Calculated properties

Task: estimate the r²SCAN+rVV10 result for the reaction Ru(chd)(CO)3 → C9H7O3Ru* + H* (by C-H scission; Ru(chd)(CO)3 = tricarbonyl(1,3-cyclohexadiene)ruthenium) at a full inhibitor layer of 3-hexyne (bound by hexyne → C6H9* + ½ H2; 3.2 per nm²) on clean Ru(0001) (1.57 nm² of surface per supercell) (remark: not checked against measurements; a product has no bond to the surface, and might desorb; the inhibitors move aside, over an unknown barrier).
Answer: reaction energy (from the separated reactants to the adsorbed products) 0.43 eV